DFT results

| formula | system | method | calculated band gap [eV] |
|---|---|---|---|
| AsBaGe | (11-20)-cut slab, thickness ≈ 9 Å | LDA+SOC | 0.00 |